r²SCAN+rVV10 gives La4GeSb2 [I-42d, No. 122] an electric field gradient (EFG) Vzz at lanthanum nuclei of -6.21 ×10²¹ V/m², an EFG asymmetry parameter η at the La site of 0.80, a magnitude of the La quadrupole coupling constant of 30.9 MHz, a highest NQR transition frequency for La of 6.18 MHz, an electric field gradient (EFG) Vzz at germanium nuclei of 5.40 ×10²¹ V/m² and an EFG asymmetry parameter η at the Ge site of 0.00.

r2SCAN meta-GGA predicts that YCoGa5 intermetallic [P4/mmm, No. 123] has an electric field gradient (EFG) Vzz at yttrium nuclei of -0.41 ×10²¹ V/m² and an EFG asymmetry parameter η at the Y site of 0.00.

r2SCAN meta-GGA gives InGe2NbO8 [I-4m2] an electric field gradient (EFG) Vzz at indium nuclei of 13.4 ×10²¹ V/m², an EFG asymmetry parameter η at the In site of 0.00, a magnitude of the In quadrupole coupling constant of 250 MHz, a highest NQR transition frequency for In of 41.7 MHz, an electric field gradient (EFG) Vzz at niobium nuclei of 5.03 ×10²¹ V/m² and an EFG asymmetry parameter η at the Nb site of 0.00.

r²SCAN+U predicts that FrTi3F9 (francium titanium fluoride) [C2/m, No. 12] has an electric field gradient (EFG) Vzz at francium nuclei of 9.53 ×10²¹ V/m² and an EFG asymmetry parameter η at the Fr site of 0.26.